Calculated properties

[rev-vdW-DF2] VTiPtSe6 (P3m1, trigonal), on the lattice of VSnPtSe6: mean distance to the nearest neighbour = 2.565 Å, mean distance from the Ti site to its 6 nearest neighbours = 2.604 Å
[GGA-PBEsol] Co4Ni5Pt (Amm2, orthorhombic), +5.4% shear strain between [100] and [001]: mean distance to the nearest neighbour = 2.405 Å, shortest distance from Pt to its first shell of neighbours = 2.478 Å, longest distance from Pt to its first shell of neighbours = 2.665 Å
[r²SCAN] Al3PAs2 (I-4m2, tetragonal), on the lattice of Ga3PAs2: mean distance to the nearest neighbour = 2.413 Å, mean distance from the Al site to its 4 nearest neighbours = 2.422 Å
[GGA-PBEsol] Pd2PtNi3 (R-3m), on the lattice of Co2PtNi3: mean distance to the nearest neighbour = 2.461 Å, mean distance from the Pd site to its 12 nearest neighbours = 2.536 Å